First-principles data

Li2Tl2PuSe4 [No. 12] was studied in r2SCAN+rVV10, where its VB1–VB2 splitting in the spin channel of the VBM equals 0.36 eV.

Na3Sr2NpS6 [No. 12] was studied in r2SCAN+rVV10, where its VB1–VB2 splitting in the spin channel of the VBM equals 0.19 eV.

Within DFT-r2SCAN, Na3LiRu2O6 [No. 12] is found to have a VB1–VB2 splitting in the spin channel of the VBM of 0.08 eV.

Within r2SCAN+U, NiInTeO6 [No. 102] is found to have a VB1–VB2 splitting in the spin channel of the VBM of 0.05 eV.

Fe4OF7 [Cm] was studied in r2SCAN+U, where its VB1–VB2 splitting in the spin channel of the VBM equals 0.20 eV and its energy separation between the spin-up and spin-down valence-band maxima equals 0.81 eV.

Within r2SCAN+rVV10, Cs2IrOCl5 [No. 63] is found to have a VB1–VB2 splitting in the spin channel of the VBM of 0.00 eV.

Within r2SCAN+U, Ba2NiTeO6 [No. 225] is found to have a VB1–VB2 splitting in the spin channel of the VBM of 0.00 eV.

dibarium ferrite [No. 74] was studied in r2SCAN+U, where its VB1–VB2 splitting in the spin channel of the VBM equals 0.00 eV.